DFT results

With HSE06 hybrid DFT, we obtain for Sn substituting for Ge in FeGaGe (Fddd) (1 in 12) a density of states within about 0.4 eV of the Fermi level of 0.303 states/eV per atom, a spin polarisation near the Fermi level of -4.74 %, a net spin moment of the cell of 21.26 μB and a largest spin moment on one atom of 2.283 μB.
With TPSS, we obtain for the Mg-Cu-Ga compound Mg2Cu3Ga (P63/mmc, No. 194) a density of states within about 0.4 eV of the Fermi level of 0.276 states/eV per atom.